HSE06@PBE predicts that Ag2TaNbO6 (space group R3) (+2.4% biaxial strain in the (11-20) plane) has a computed electronic band gap of 3.74 eV. When unstrained SnSe (orthorhombic, Pnma) is measured, the density is 6.18 g/cm³. PBEsol predicts that rock-salt tin selenide (+2% biaxial strain in the (001) plane) has a ρ_calc of 6.034 g/cm^3, a mean nearest-neighbor separation of 2.962 angstrom, a shortest Sn nearest-neighbour distance of 2.962 angstrom, a d_max from Sn to its first coordination shell of 3.030 angstrom and a strain perpendicular to the (001) plane of -0.295 %.